First-principles data

formula & space group & case & functional & density of states within about 0.4 eV of the Fermi energy [states/eV per atom] \\
\hline
LaAg6Al2 & P4/mmm & Ge substituting for Al, 1 in 8 & DFT-r2SCAN & 0.387 \\
VPd$_{2}$Cu & Cmmm & - & BEEF-vdW & 0.929 \\
D019 MoIr$_{3}$ & - & Lu incorporated on the Mo sublattice (Lu$_\text{Mo}$), sublattice concentration 1/6 & rMS-RPBEl & 0.515 \\
Hf$_{6}$Zr$_{2}$Mn & P$\bar{6}$2m & - & r2SCAN+SOC & 1.077 \\
Hf3Se4Te2 & C2/m & - & rVV10 & 0.172 \\
Rh$_{3}$Sn & Pm$\bar{3}$m & Zn incorporated on the Sn sublattice (Zn$_\text{Sn}$), sublattice concentration 1/8 & DFT-r2SCAN & 0.982 \\
L10 AuCu & P4/mmm & - & DFT-PBEsol & 0.279 \\
SrMg$_{2}$SnSi & I4mm & Sb incorporated on the Sn sublattice (Sb$_\text{Sn}$), sublattice concentration 1/5 & AM05 & 0.380 \\
Zr$_{5}$Co$_{2}$Ga & I4/mcm & Zn incorporated on the Ga sublattice (Zn$_\text{Ga}$), sublattice concentration 1/4 & DFT (LDA) & 1.218 \\
TaPd2 & Immm & Sn substituting for Pd, 1 in 18 & DFT-PBEsol & 0.530 \\
TiIr$_{2}$ & Pnma & - & v2-sregTM & 0.621 \\
La$_{5}$Pb$_{3}$S & P6$_{3}$/mcm & neutral S vacancy (V$_\text{S}$), cell size N$_{atoms}$ = 36 & DFT-r2SCAN & 0.682 \\
V$_{3}$Rh$_{5}$ & Amm2 & - & r2SCAN-L & 1.034 \\
Ta$_{8}$Zn & I4/mmm & neutral Ta vacancy (V$_\text{Ta}$) (next to 12 Ta and 2 Zn), cell size N$_{atoms}$ = 27 & DFT-HSE06 & 0.828 \\
Ba$_{2}$AuGa$_{3}$Al$_{4}$ & P$\bar{4}$m2 & neutral Al on the Ga site (Al$_\text{Ga}$) (4-fold site), cell size N$_{atoms}$ = 30 & DFT-r2SCAN & 0.335 \\
AlB2-type tantalum diboride & P6/mmm & Al incorporated on the Ta sublattice (Al$_\text{Ta}$), dopant: Al, 25% & WC & 0.278 \\